amorphous InGaZnO4, O atom (bonded to 2 In, 1 Ga and 1 Zn; 2.78 Å from the defect) at interstitial H (charge -1; as a hydroxyl; nearest metals Ga at 2.4 Å, Zn at 2.7 Å, In at 2.7 Å, Ga at 2.9 Å and Ga at 3.0 Å)
functional: LAK on r2SCAN geometries
remark: such values missed their lab check; a learned potential made the glass; metals trap two of the electrons, and in HSE06 such forms are almost never as stable as charge +1; includes a lasting rearrangement of the glass
quadrupole coupling C_Q of ¹⁷O: -1.70 MHz